First-principles data

DFT-HSE06 gives monoclinic Pb₈ScZr₇ (Cm, #8) (remark: doubtful: it includes the strain energy of another functional's geometry) an energy of mixing from ScPb and ZrPb in the Pnma structure of -1.659 meV/atom.